DFT results

- P-stacked heterobilayer of GaSe-structured AlSe over HfSe2 with the AbC BccB stacking sequence, sites lettered from the bottom, anions in capitals, strained to a common lattice: HSE06-D3(BJ) on r2SCAN+rVV10 geometries (remark: not checked against measurements) potential step (top vacuum minus bottom vacuum) 5.8 mV
- an antiparallel bilayer of H-WTe2 on PtS2 in AbC BaB stacking, sites lettered from the bottom, anions in capitals, strained to a common lattice: optB86b-vdW (remark: not checked against measurements) potential step (top vacuum minus bottom vacuum) 305.4 mV, interlayer C-mode frequency (rigid-layer approximation) 15.1 cm⁻¹, layer-breathing mode (LBM) frequency for rigid layers 25.9 cm⁻¹
- PtSSe-on-SnS2 bilayer, AbC BcA stacked, with the PtSSe layer ordered Se-Pt-S upward, sites lettered from the bottom, anions in capitals, strained to a common lattice: HSE06-D3(BJ) on r2SCAN+rVV10 geometries (remark: not checked against measurements) potential step (top vacuum minus bottom vacuum) -773.8 mV